{"formula": "In2Ga4As5P", "sg": "Cm", "xc": "LDA", "remark": "doubtful: it includes the strain energy of another functional's geometry", "energy of mixing from InGa2P3 and InGa2As3 in the Cm structure [meV/atom]": 2.365}